With r2SCAN+rVV10, we obtain for a surface O atom (bonded to H and Si, and to Ta of the adsorbate; donating an H bond to O; level with the adsorbate-free surface's top heavy atom) beside the adsorbed product of the step Ta-O-H* + Hf(NMe2)4 → Ta-O-Hf(NMe2)3* + HNMe2 (earlier: TaCl5 binds at O-H and loses Cl as HCl, then H2O replaces the grafted group's Cl with OH, releasing HCl (four times)) on α-cristobalite SiO2(101) slab with single (Q3) silanols at a coverage of 4.9 nm⁻² (adsorbed at a surface density of 0.61 × 10¹⁴ per cm²) (remark: the product may have lower forms) a d(O–H) of 0.97 Å, a d(O–Si) of 1.63 Å, a bond length between surface O and adsorbate Ta of 2.64 Å and a H···O hydrogen-bond length (as donor) of 1.97 Å.
With r2SCAN+rVV10, we obtain for a surface O atom (bonded to H and Al, and to Al of the adsorbate; donating an H bond to O; 0.2 Å above the adsorbate-free surface's top heavy atom) beside the adsorbed product of the step O-AlEt2* + H2O → O-AlEt(OH)* + C2H6 (earlier: AlEt3 monomer binds at O-H and loses Et as C2H6) on hydroxylated α-Al2O3 (0001) facet with bridge-bonded OH at a surface concentration of 15.3/nm² (adsorbed at a surface density of 0.73 × 10¹⁴ per cm²) (remark: the product may have lower forms) a d(O–H) of 0.99 Å, a d(O–Al) of 1.88 Å, a bond length between surface O and adsorbate Al of 1.87 Å and a H···O hydrogen-bond length (as donor) of 1.79 Å.
With r2SCAN+rVV10, we obtain for a surface O atom (bonded to H and 2 Hf; 0.3 Å below the adsorbate-free surface's top heavy atom) beside intact adsorbed aniline on hydroxylated (-111) face of monoclinic-phase HfO2 bearing 2.3 terminal and 2.3 bridging OH groups per square nanometer (adsorbed at a surface density of 0.76 × 10¹⁴ per cm²) a d(O–H) of 0.96 Å, a length of the shortest oxygen–hafnium bond of 2.21 Å and a distance from O to its farthest bonded Hf neighbor of 2.31 Å.